Calculations on KBiIn₂I₅Cl (P1) with hybrid DFT (HSE06) yield a lowest optical phonon at the zone centre (negative if imaginary) of 26.84 cm⁻¹. Calculations on Pb₃Sn₃S₂Se₄ (P3̄m1) with DFT (r2SCAN) (remark: doubtful: the gap is so narrow that the bands may be crossed or inverted) yield a calculated band gap of 0.05 eV. With r2SCAN+rVV10, we obtain for NiAu₂Ga (Pmmm) a formation energy of 0.02 eV/atom. With hybrid DFT (HSE06), we obtain for InSn₂ (Fmmm) a calculated band gap of 0.00 eV. With DFT-PBEsol, we obtain for ScTaO₄ (C2/m) an electron effective mass of 0.93 m_e. With DFT-PBEsol, we obtain for ScPS2Se2 (C2) an electron effective mass of 0.83 m_e. With PET-OMAD-S (machine-learned potential), we obtain for HfSH2 (R3m) a lowest optical phonon at the zone centre (negative if imaginary) of 274.7 cm⁻¹. Calculations on ZrTi3C4 (Cmmm) with DFT-PBEsol yield an electron-phonon coupling constant λ of 0.212 and an electrons' mean free path at 300 K of 18.21 nm.